Calculated properties

The reaction O-H* + VO(OiPr)3 → O-VO(OiPr)2* + iPrOH (first ligand exchange) on α-cristobalite SiO2(101) terminated by 4.9 non-geminal single silanol groups per nm² (lateral cell area of 1.63 nm²) was studied in rev-vdW-DF2//r2SCAN+rVV10 (remark: not checked against measurements), where its E_ads of the unreacted molecule (negative = bound) equals -1.24 eV, its E(separated products) − E(separated reactants) equals -0.53 eV, its energy of the separated products relative to the separated reactants, at the best site found equals -0.58 eV, its E(adsorbed products) − E(separated reactants), before desorption equals -0.61 eV and its energy cost of desorbing the gaseous product from the surface equals 0.08 eV. The reaction Si3H8(g) + H* → SiH3* + Si2H6(g) (exchange with a surface group; the molecule's Si atom gives one of its own H atoms to the leaving group, and takes the surface's) at a surface Si atom on H-covered Si(001)-2×1, with one Ge atom just under the site (2.36 nm² cell) was studied in ωB97M-V//r2SCAN+rVV10 with a CCSD(T) cluster correction (remark: not checked against measurements), where its E_ads of the unreacted molecule (negative = bound) equals -0.60 eV, its E(separated products) − E(separated reactants) equals -0.27 eV, its E(adsorbed products) − E(separated reactants), before desorption equals -0.68 eV and its energy cost of desorbing the gaseous product from the surface equals 0.41 eV. Within RPBE//r2SCAN+rVV10, the reaction AsH3(g) + Cl* → AsH2* + HCl(g) (exchange with a surface group; the molecule's H atom bonds to the surface group's Cl atom, and the rest of the molecule stays on the surface) at a surface In atom on otherwise clean InP(001) with the (2×4) mixed-dimer reconstruction (H adsorbed on a neighbouring P atom, 2.77 nm² slab cell) (remark: not checked against measurements) is found to have an E_ads of the unreacted molecule (negative = bound) of 0.02 eV, an E(separated products) − E(separated reactants) of 0.97 eV, an E(adsorbed products) − E(separated reactants), before desorption of 0.89 eV and an energy cost of desorbing the gaseous product from the surface of 0.08 eV. Within RPBE//r2SCAN+rVV10, the reaction AlCl3(g) + NH2* → NH(AlCl2)* + HCl(g) (exchange with a surface group; the two bonds swap partners) at a surface Ga atom on H-passivated GaN(0001), except at the reaction site (three-quarters of the surface atoms H-terminated, an adjacent Ga among them, A = 1.05 nm² per cell) (remark: not checked against measurements; the surface rearranged as it relaxed) is found to have an E_ads of the unreacted molecule (negative = bound) of -1.56 eV, an E(separated products) − E(separated reactants) of 0.29 eV, an E(adsorbed products) − E(separated reactants), before desorption of 0.34 eV and an energy cost of desorbing the gaseous product from the surface of -0.05 eV. Within ωB97M-V//r2SCAN+rVV10 with a CCSD(T) cluster correction, the reaction AlCH3(g) + H* → AlH(CH3)* (insertion in a surface bond) at a surface C atom on H-covered 4H-SiC(000-1) (0.98 nm² cell) (remark: not checked against measurements) is found to have an E_ads of the unreacted molecule (negative = bound) of -0.28 eV and an energy of reaction, from isolated reactants to product of -1.71 eV. The reaction O-H* + SiH(NMe2)3 → O-SiH(NMe2)2* + HNMe2 (first ligand exchange) on hydroxylated m-ZrO2(-111) with 4.5 bridging OH groups per nm² (lateral cell area of 1.33 nm²) was studied in RPBE//r2SCAN+rVV10 (remark: not checked against measurements; a more strongly bound state lies off this path), where its E_ads of the unreacted molecule (negative = bound) equals 0.37 eV. Within ωB97M-V//r2SCAN+rVV10, the ligand transfer F* + GaCl3 → Cl* + GaFCl2, which hands Cl to a top Zn atom (originally bonded to 4 F and 1 O) on fluorinated wurtzite ZnO(10-10) with 11.9 F/nm² (A = 1.34 nm² per surface cell) (remark: not checked against measurements; the surface is metastable, as it has a lower form) is found to have an adsorption energy E_ads prior to reaction, with negative values for exothermic adsorption of -1.24 eV and an energy of reaction from isolated reactants to desorbed products, with the surface in its most stable structure found of -0.21 eV. The reaction SnCl4(g) + H* → SnCl3* + HCl(g) (exchange with a surface group; the two bonds swap partners) at a surface Si atom on Si(110) surface with H termination (lateral cell area of 1.25 nm²) was studied in rev-vdW-DF2//r2SCAN+rVV10 (remark: not checked against measurements), where its E_ads of the unreacted molecule (negative = bound) equals -0.33 eV, its E(separated products) − E(separated reactants) equals -0.14 eV, its E(adsorbed products) − E(separated reactants), before desorption equals -0.40 eV and its energy cost of desorbing the gaseous product from the surface equals 0.26 eV. The ligand transfer F* + HCl → Cl* + HF, which hands Cl to a top Ga atom (originally bonded to 3 F and 2 O) on surface-fluorinated β-Ga2O3(010), 11.6 F nm⁻² (A = 1.37 nm² per surface cell) was studied in rev-vdW-DF2//r2SCAN+rVV10 (remark: not checked against measurements; the surface is metastable, as it has a lower form), where its adsorption energy E_ads prior to reaction, with negative values for exothermic adsorption equals -0.59 eV, its energy of reaction between the separated reactants and the separated products equals -0.38 eV, its energy of the adsorbed products relative to the separated reactants, before desorption equals -1.31 eV and its desorption energy of the gaseous reaction product equals 0.92 eV. The reaction Si2H6(g) → Si2H5* + H* (dissociative adsorption) at the two atoms of one dimer (bare Ge and bare Ge) on clean germanium (001) 2×1 surface under an equibiaxial in-plane strain of +1.5% (lateral cell area of 2.64 nm²) was studied in RPBE//r2SCAN+rVV10 (remark: not checked against measurements), where its E_ads of the unreacted molecule (negative = bound) equals 0.37 eV and its energy of reaction, from isolated reactants to product equals -0.79 eV. The reaction AlMe3 → AlMe2* + Me* (dissociative adsorption) on amorphous InGaZnO4 with no terminating surface groups (lateral cell size 1.16 nm²) was studied in RPBE//r2SCAN+rVV10 (remark: not checked against measurements; one patch of a glass that a learned potential made), where its binding energy of the reactant to the surface (negative if bound) equals -1.04 eV, its reaction energy ΔEr with respect to the isolated reactants equals -1.60 eV and its reaction energy (from the separated reactants to the product, at the best site found) equals -2.43 eV. The reaction Si2H6(g) → SiH3* + SiH3* (dissociative adsorption) at the two atoms of one dimer (bare Si and bare Si) on strained Si0.25Ge0.75(001)-(2×1):H, lattice-matched in plane to Si (−3.0%), with the reaction site excluded from the H coverage (lateral cell area of 2.36 nm²) was studied in RPBE//r2SCAN+rVV10 (remark: not checked against measurements; one random arrangement of the alloy), where its E_ads of the unreacted molecule (negative = bound) equals 0.29 eV and its energy of reaction, from isolated reactants to product equals -1.76 eV. Within RPBE//r2SCAN+rVV10, the reaction BH3(g) → BH2* + H* (dissociative adsorption) at the two atoms of one dimer (bare Si and bare Si) on clean Si(001)-2×1 with one As atom at the nearest top-layer site of the same type, not bonded to the site (lateral cell area of 2.36 nm²) (remark: not checked against measurements) is found to have an E_ads of the unreacted molecule (negative = bound) of -1.68 eV and an energy of reaction, from isolated reactants to product of -1.67 eV. The etch step (*N)3SiF + HCl(g) → (*N)2SiClF + *NH (HCl breaking the Si-N back bond) on amorphous Si3N4 with 4.3 F and 4.3 NH per nm² (at the Si that starts bonded to F at 1.58, N at 1.73, N at 1.77 and N at 1.80 Å, whose 1.77 Å bond breaks, 1.16 nm² cell) was studied in RPBE//r2SCAN+rVV10 (remark: not checked against measurements; one patch of a glass that a learned potential made; one site of one small amorphous model; the surface is metastable, as it has a lower form), where its adsorption energy ΔE_ads of the unreacted species (more negative = more strongly bound) equals -0.06 eV and its E(product) − E(separated reactants) at the best site found equals -0.91 eV. Within rev-vdW-DF2//r2SCAN+rVV10, the ligand transfer F* + TiCl4 → Cl* + TiFCl3, which hands Cl to a top La atom (originally bonded to 9 F) on (0001) LaF3 (A = 1.33 nm² per surface cell) (remark: not checked against measurements) is found to have an adsorption energy E_ads prior to reaction, with negative values for exothermic adsorption of -0.99 eV. Within RPBE//r2SCAN+rVV10, the ligand transfer F* + Si(CH3)4 → CH3* + SiF(CH3)3, which hands CH3 to a top Sn atom (originally bonded to 6 F) on (001) SnF4 (A = 1.65 nm² per surface cell) (remark: not checked against measurements) is found to have an adsorption energy E_ads prior to reaction, with negative values for exothermic adsorption of 0.27 eV and an energy of reaction between the separated reactants and the separated products of -1.37 eV. Within HSE06-D3(BJ)//r2SCAN+rVV10, the ligand transfer Cl* + Hhfac → hfac* + HCl, which hands hfac to a top Hf atom (originally bonded to 4 O and 3 Cl) on chlorinated monoclinic HfO2(-111), with 9.2 Cl per nm² (1.31 nm² cell) (remark: not checked against measurements; includes the strain of a crowded layer) is found to have an adsorption energy E_ads prior to reaction, with negative values for exothermic adsorption of -0.53 eV. Within r2SCAN+rVV10, the ligand transfer O* + BBr3 → O-BBr2* + Br*, which hands Br to a top In atom (originally bonded to 5 O) on bare bixbyite-type In2O3(111) (A = 1.78 nm² per surface cell) (remark: not checked against measurements) is found to have an adsorption energy E_ads prior to reaction, with negative values for exothermic adsorption of -2.90 eV. Within r2SCAN+rVV10, the etch step PF3(g) → F (on 1 Al) + PF2 (on 1 Al and 1 O) (PF3 breaking its P-F bond) on pristine (0001) facet of α-Al2O3 (1.37 nm² slab model) (remark: not checked against measurements) is found to have an adsorption energy ΔE_ads of the unreacted species (more negative = more strongly bound) of -0.83 eV and a ΔE_rxn from isolated reactants to product of -2.07 eV.